Computed values

HSE06 on r²SCAN geometries gives an In atom (bonded to 5 O; 2.61 Å from the defect) at an O vacancy holding one H (charge +1; as H on metal; the missing O was bonded to 2 In and 1 Ga; nearest metals Ga at 1.7 Å, In at 2.4 Å, In at 2.6 Å, In at 3.3 Å and In at 3.6 Å) in amorphous In-Ga-Zn oxide (In:Ga:Zn = 4:1:1) (remark: such values missed their lab check, which had only other elements; a learned potential made the glass; the sign means little, as η is near 1) a C_Q(¹¹⁵In) of -236 MHz. HSE06 on r²SCAN geometries gives an In atom (bonded to 5 O; 2.83 Å from the defect) at interstitial H (charge +1; as a hydroxyl; nearest metals Zn at 2.4 Å, In at 2.6 Å, Zn at 2.7 Å, In at 2.7 Å and In at 2.8 Å) in amorphous ternary oxide containing indium and zinc in a mole ratio of 5 to 1 (remark: such values missed their lab check, which had only other elements; a learned potential made the glass) a C_Q(¹¹⁵In) of 315 MHz. LAK on r²SCAN geometries predicts that an In atom (bonded to 6 O; 2.78 Å from the defect) at interstitial H (charge -1; as a hydroxyl; nearest metals Ga at 2.3 Å, Zn at 2.4 Å, Zn at 2.7 Å, In at 2.8 Å and Ga at 2.8 Å) in a-In–Ga–Zn–O with cation ratio In:Ga:Zn = 1:3:2 (remark: such values missed their lab check, which had only other elements; a learned potential made the glass; metals trap two of the electrons, and in HSE06 such forms are almost never as stable as charge +1; includes a lasting rearrangement of the glass) has a C_Q(¹¹⁵In) of 210 MHz. DFT-r2SCAN gives an In atom (bonded to 6 O at 2.12 to 2.61 Å) in a-In–Ga–Zn–O with cation ratio In:Ga:Zn = 1:2:1 (sample 7, generated by quenching, no defect introduced) (remark: such values missed their lab check, which had only other elements; a learned potential made the glass) a C_Q(¹¹⁵In) of 313 MHz and a ηQ of 0.31. LAK on r²SCAN geometries predicts that an In atom (with a share of the trapped electrons; neighbours O at 2.17, 2.21 and 2.23 Å; nearest metal Zn at 2.85 Å; 1.56 Å from the defect) at an O vacancy holding one H (charge -1; as H on metal; the missing O was bonded to 1 In and 3 Zn; nearest metals In at 1.6 Å, Zn at 2.0 Å, Zn at 2.0 Å, Zn at 2.2 Å and Zn at 3.1 Å) in a-In–Ga–Zn–O with cation ratio In:Ga:Zn = 2:1:3 (remark: such values missed their lab check, which had only other elements; a learned potential made the glass; it may ionize in a larger cell; metals trap two of the electrons, and in HSE06 such forms are almost never as stable as charge +1) has a C_Q(¹¹⁵In) of -240 MHz and a ηQ of 0.63. DFT-r2SCAN predicts that an In atom (bonded to 5 O at 2.05 to 2.16 Å) in amorphous In-Ga oxide (In:Ga = 1:2) (defect-free, quenched sample 6) (remark: such values missed their lab check, which had only other elements; a learned potential made the glass) has a C_Q(¹¹⁵In) of 81 MHz and a ηQ of 0.73. DFT-r2SCAN predicts that an In atom (bonded to 5 O at 2.09 to 2.31 Å) in a-In–Ga–Zn–O with cation ratio In:Ga:Zn = 10:1:1 (sample 5, generated by quenching, no defect introduced) (remark: such values missed their lab check, which had only other elements; a learned potential made the glass) has a C_Q(¹¹⁵In) of 234 MHz and a ηQ of 0.46. HSE06 on r²SCAN geometries predicts that an In atom (bonded to 5 O at 2.06 to 2.36 Å) in In2O3 in the amorphous phase (sample 6, generated by quenching, no defect introduced) (remark: such values missed their lab check, which had only other elements; a learned potential made the glass) has a C_Q(¹¹⁵In) of -320 MHz. DFT-r2SCAN predicts that an In atom (bonded to 5 O; 4.00 Å from the defect) at an O vacancy (charge 0; the missing O was bonded to 2 In, 1 Ga and 1 Zn; nearest metals In at 1.9 Å, Ga at 2.2 Å, Zn at 2.4 Å, In at 2.8 Å and Ga at 3.5 Å) in amorphous In-Ga-Zn oxide (In:Ga:Zn = 2:3:1) (remark: such values missed their lab check, which had only other elements; a learned potential made the glass) has a C_Q(¹¹⁵In) of 163 MHz and a ηQ of 0.31. DFT-r2SCAN gives an In atom (neighbours O at 2.05, 2.06, 2.08, 2.22 and 2.23 Å; nearest metal In at 3.29 Å; 2.56 Å from the defect) at interstitial H (charge +1; as a hydroxyl; nearest metals Ga at 2.4 Å, In at 2.6 Å, In at 2.6 Å, In at 2.7 Å and In at 2.9 Å) in amorphous ternary oxide containing indium and gallium in a mole ratio of 1 to 1 (remark: such values missed their lab check, which had only other elements; a learned potential made the glass) a C_Q(¹¹⁵In) of 200 MHz and a ηQ of 0.54. HSE06 on r²SCAN geometries gives an In atom (neighbours O at 2.07, 2.12, 2.25, 2.25 and 2.35 Å; nearest metal Ga at 3.24 Å; 3.9 Å from the defect) at an O vacancy (charge +2; the missing O was bonded to 2 In and 1 Ga; nearest metals Ga at 2.0 Å, In at 2.5 Å, In at 3.0 Å, In at 3.2 Å and Ga at 3.4 Å) in amorphous ternary oxide containing indium and gallium in a mole ratio of 3 to 1 (remark: such values missed their lab check, which had only other elements; a learned potential made the glass; includes a lasting rearrangement of the glass) a C_Q(¹¹⁵In) of -241 MHz and a ηQ of 0.41. DFT-r2SCAN predicts that an In atom (bonded to 6 O; 3.96 Å from the defect) at an O vacancy (charge +2; the missing O was bonded to 3 In; nearest metals In at 2.1 Å, In at 2.5 Å, In at 2.8 Å, Zn at 3.0 Å and Zn at 3.3 Å) in amorphous ternary oxide containing indium and zinc in a mole ratio of 2 to 1 (remark: such values missed their lab check, which had only other elements; a learned potential made the glass; includes a lasting rearrangement of the glass) has a C_Q(¹¹⁵In) of 305 MHz and a ηQ of 0.60. HSE06 on r²SCAN geometries predicts that an In atom (bonded to 6 O; 3.20 Å from the defect) at interstitial H (charge +1; as a hydroxyl; nearest metals Zn at 2.3 Å, Zn at 2.4 Å, Zn at 2.5 Å, Zn at 2.6 Å and Zn at 3.1 Å) in amorphous ternary oxide containing indium and zinc in a mole ratio of 1 to 5 (remark: such values missed their lab check, which had only other elements; a learned potential made the glass) has a C_Q(¹¹⁵In) of -256 MHz. LAK on r²SCAN geometries gives an In atom (bonded to 5 O; 2.81 Å from the defect) at an O vacancy holding two H (charge 0; as two H on metals; the missing O was bonded to 3 In and 1 Zn; nearest metals Zn at 2.3 Å, In at 2.3 Å, In at 2.4 Å, In at 2.5 Å and In at 3.0 Å) in amorphous In-Ga-Zn oxide (In:Ga:Zn = 1:3:6) (remark: such values missed their lab check, which had only other elements; a learned potential made the glass) a C_Q(¹¹⁵In) of -158 MHz. LAK on r²SCAN geometries gives an In atom (bonded to 6 O; 3.76 Å from the defect) at an O vacancy with one H 4.6 Å away (charge -1; as H on metal; the missing O was bonded to 3 In and 1 Zn; the metals nearest to the vacant site are In at 1.7 Å, In at 2.3 Å, In at 2.5 Å, In at 2.5 Å and Zn at 3.5 Å) in amorphous In-Zn oxide (In:Zn = 1:1) (remark: such values missed their lab check, which had only other elements; a learned potential made the glass; it may ionize in a larger cell; metals trap two of the electrons, and in HSE06 such forms are almost never as stable as charge +1) a C_Q(¹¹⁵In) of 234 MHz. HSE06 on r²SCAN geometries gives an In atom (bonded to 6 O at 2.13 to 2.27 Å) in a-In–Ga–Zn–O with cation ratio In:Ga:Zn = 3:1:1 (sample 5, generated by quenching, no defect introduced) (remark: such values missed their lab check, which had only other elements; a learned potential made the glass) a C_Q(¹¹⁵In) of -128 MHz.